Simulation summary

PBEsol gives Eu<sub>2</sub>O<sub>2</sub>Se (P-3m1) (+1.5% uniaxial strain parallel to [11-20]) a net magnetic moment of 2.4 μB/atom.
N12 predicts that In<sub>2</sub>MnZnF<sub>6</sub> (Fm-3m) (-2% uniaxial strain parallel to [110]) has a net magnetic moment of 0.5 μB/atom.
r2SCAN gives Ti2Ag3 (P4/nmm) a net magnetic moment of 0.1 μB/atom.
HISS predicts that CoPd3Ni4 (I4/mmm) has a net magnetic moment of 0.8 μB/atom.
PBEsol+D3(BJ) predicts that Pu<sub>2</sub>Pd<sub>2</sub>In (P4/mbm) (remark: not the ground state) has a net magnetic moment of 2.1 μB/atom.
r2SCAN gives Ba<sub>2</sub>PtNiO<sub>6</sub> (R-3) (lattice parameters set to Sr<sub>2</sub>PtNiO<sub>6</sub> values) (remark: doubtful) a net magnetic moment of 0.1 μB/atom.
LDA predicts that BaCrF<sub>6</sub> (Fm-3m) (120° spiral magnetic order) has a net magnetic moment of 0.0 μB/atom.
LDA gives manganous sulfide (P6<sub>3</sub>/mmc) (remark: not the ground state) a net magnetic moment of 1.1 μB/atom.